DFT (r2SCAN) predicts that FeB-type thorium monosilicide has a plasma energy (a) of 2.5 eV, a plasma energy (b) of 2.8 eV and a plasma energy (c) of 3.2 eV. DFT (r2SCAN) predicts that ZrNiP2 in P4/nmm has a plasma energy of 3.9 eV, a root mean square Fermi speed of 0.60 ×10⁶ m/s, a coupling weighted logarithmic mean phonon energy of 21 meV, a coupling weighted root mean square phonon energy of 25 meV, a lambda times mean square phonon energy of 210 meV² and a phonon energy below which half of lambda lies of 21 meV. DFT (r2SCAN) predicts that Zr4Al11Ge in Pmmm has a plasma energy of 4.3 eV, a root mean square Fermi speed of 0.64 ×10⁶ m/s, a states of both spins at Fermi level of 0.30 per eV per atom, an electron phonon coupling lambda of 0.29, a transport electron phonon coupling of 0.32 and a phonon energy below which half of the transport coupling lies of 22 meV. DFT (r2SCAN) gives MgRh6P4 in P-6m2 a plasma energy of 2.6 eV, a root mean square Fermi speed of 0.31 ×10⁶ m/s, a coupling weighted logarithmic mean phonon energy of 15 meV, a coupling weighted root mean square phonon energy of 21 meV, a lambda times mean square phonon energy of 220 meV² and a phonon energy below which half of lambda lies of 15 meV. DFT (r2SCAN) gives Sc3AsS2 in Immm a plasma energy of 5.3 eV, a root mean square Fermi speed of 0.67 ×10⁶ m/s, a states of both spins at Fermi level of 0.45 per eV per atom, an electron phonon coupling lambda of 0.42, a transport electron phonon coupling of 0.57 and a phonon energy below which half of the transport coupling lies of 20 meV. DFT (r2SCAN) predicts that Tm2Au2Sn in P4_2/mnm has a plasma energy of 3.3 eV, a root mean square Fermi speed of 0.57 ×10⁶ m/s, a states of both spins at Fermi level of 0.29 per eV per atom, an electron phonon coupling lambda of 0.41, a transport electron phonon coupling of 0.41 and a phonon energy below which half of the transport coupling lies of 7.8 meV. DFT (r2SCAN) gives Sr3Mg6In5 in Immm a plasma energy of 3.4 eV, a root mean square Fermi speed of 0.47 ×10⁶ m/s, a coupling weighted logarithmic mean phonon energy of 9.9 meV, a coupling weighted root mean square phonon energy of 14 meV, a lambda times mean square phonon energy of 110 meV² and a phonon energy below which half of lambda lies of 9.3 meV. PBEsol+SOC gives YbMgGa4 in P-6m2 a plasma energy (a) of 3.5 eV and a plasma energy (c) of 2.0 eV. PBEsol+SOC gives Hf4BN3 in Pm-3m a plasma energy of 5.6 eV, a root mean square Fermi speed of 0.72 ×10⁶ m/s, a coupling weighted logarithmic mean phonon energy of 28 meV, a coupling weighted root mean square phonon energy of 43 meV, a lambda times mean square phonon energy of 960 meV² and a phonon energy below which half of lambda lies of 22 meV. DFT (r2SCAN) gives Sc4GeTe3 in Cmmm a plasma energy of 3.2 eV, a root mean square Fermi speed of 0.44 ×10⁶ m/s, a states of both spins at Fermi level of 0.51 per eV per atom, an electron phonon coupling lambda of 0.27, a transport electron phonon coupling of 0.32 and a phonon energy below which half of the transport coupling lies of 20 meV. DFT (r2SCAN) predicts that YNi2GaSi in P4/nmm has a plasma energy of 4.8 eV, a root mean square Fermi speed of 0.49 ×10⁶ m/s, a states of both spins at Fermi level of 0.58 per eV per atom, an electron phonon coupling lambda of 0.43, a transport electron phonon coupling of 0.46 and a phonon energy below which half of the transport coupling lies of 16 meV. DFT (r2SCAN) gives Sr3ZnIn in Cmcm a plasma energy of 2.4 eV, a root mean square Fermi speed of 0.36 ×10⁶ m/s, a states of both spins at Fermi level of 0.63 per eV per atom, an electron phonon coupling lambda of 0.33, a transport electron phonon coupling of 0.37 and a phonon energy below which half of the transport coupling lies of 6.9 meV. DFT (r2SCAN) gives BaSrAl2Ge2 in P-3m1 a plasma energy of 3.5 eV, a root mean square Fermi speed of 0.55 ×10⁶ m/s, a coupling weighted logarithmic mean phonon energy of 7.5 meV, a coupling weighted root mean square phonon energy of 11 meV, a lambda times mean square phonon energy of 160 meV² and a phonon energy below which half of lambda lies of 6.3 meV. DFT (r2SCAN) gives Y8C3O in R-3m a plasma energy of 2.7 eV, a root mean square Fermi speed of 0.35 ×10⁶ m/s, a coupling weighted logarithmic mean phonon energy of 21 meV, a coupling weighted root mean square phonon energy of 29 meV, a lambda times mean square phonon energy of 240 meV² and a phonon energy below which half of lambda lies of 19 meV. DFT (r2SCAN) gives Ba2ZrNbO6 in Fm-3m a plasma energy of 3.4 eV, a root mean square Fermi speed of 0.53 ×10⁶ m/s, a states of both spins at Fermi level of 0.23 per eV per atom, an electron phonon coupling lambda of 0.19, a transport electron phonon coupling of 0.22 and a phonon energy below which half of the transport coupling lies of 43 meV. DFT (r2SCAN) gives LaY2Cu2Al7 in R-3m a plasma energy of 3.8 eV, a root mean square Fermi speed of 0.48 ×10⁶ m/s, a states of both spins at Fermi level of 0.45 per eV per atom, an electron phonon coupling lambda of 0.29, a transport electron phonon coupling of 0.30 and a phonon energy below which half of the transport coupling lies of 19 meV. DFT (r2SCAN) gives PrPdIn in P-62m a plasma energy of 3.5 eV, a root mean square Fermi speed of 0.31 ×10⁶ m/s, a states of both spins at Fermi level of 1.16 per eV per atom, an electron phonon coupling lambda of 1.11, a transport electron phonon coupling of 0.96 and a phonon energy below which half of the transport coupling lies of 11 meV. PBEsol+SOC predicts that Sr2PdPt2 in Immm has a plasma energy of 3.1 eV, a root mean square Fermi speed of 0.48 ×10⁶ m/s, a coupling weighted logarithmic mean phonon energy of 11 meV, a coupling weighted root mean square phonon energy of 13 meV, a lambda times mean square phonon energy of 34 meV² and a phonon energy below which half of lambda lies of 11 meV. DFT (r2SCAN) gives Pd5AgP in P4/mmm a plasma energy of 5.0 eV, a root mean square Fermi speed of 0.62 ×10⁶ m/s, a states of both spins at Fermi level of 0.38 per eV per atom, an electron phonon coupling lambda of 0.21, a transport electron phonon coupling of 0.21 and a phonon energy below which half of the transport coupling lies of 14 meV. DFT (r2SCAN) gives ZrCo2Si2 in I4/mmm a plasma energy of 4.4 eV, a root mean square Fermi speed of 0.49 ×10⁶ m/s, a coupling weighted logarithmic mean phonon energy of 25 meV, a coupling weighted root mean square phonon energy of 31 meV, a lambda times mean square phonon energy of 210 meV² and a phonon energy below which half of lambda lies of 21 meV. DFT (r2SCAN) predicts that MgPdBi in F-43m has a plasma energy of 6.0 eV, a root mean square Fermi speed of 0.91 ×10⁶ m/s, a states of both spins at Fermi level of 0.37 per eV per atom, an electron phonon coupling lambda of 0.35, a transport electron phonon coupling of 0.34 and a phonon energy below which half of the transport coupling lies of 11 meV. PBEsol+SOC gives Nb3Te2 in I4/mmm a plasma energy (a) of 4.9 eV and a plasma energy (c) of 1.6 eV. DFT (r2SCAN) gives V3CP in Cmcm a plasma energy (a) of 3.6 eV, a plasma energy (b) of 2.8 eV and a plasma energy (c) of 4.5 eV. PBEsol+SOC predicts that Sc4C2SbSe in P-6m2 has a plasma energy (a) of 4.0 eV and a plasma energy (c) of 0.70 eV.